Calculated properties

DFT-r2SCAN predicts that an Al-on-Ti substitution paired with a vacant O site in anatase (titanium(IV) oxide) (charge +1, atom: Ti with 5 O at 1.84 to 1.94 Å, 2.1 Å from the defect) (remark: HSE06 may give another structure) has a ground-state q$_{Bader}$(Ti) of 2.28 e and a shift in the QTAIM atomic charge of Ti from its value in the defect-free crystal of -0.05 e.
r²SCAN on r²SCAN+rVV10 geometries gives a surface Ti atom (bonded to 8 Si, and to C and Co of the adsorbate; level with the adsorbate-free surface's top heavy atom) beside reacted CoCp(CO)2 (split into C5H5Co (on Si and Ti), CO (on Ti) and CO (on Si and Ti)) on bare (001) surface of C54-TiSi$_2$ (coverage 0.64 per nm²) (remark: the thin slab distorts; the surface is metastable, as it has a lower form; other products may be lower) a ground-state partial charge on Ti from Bader analysis of 1.32 e and a Q$_{Bader}$ of Ti (final state, incl. core-hole charge) of 0.92 e.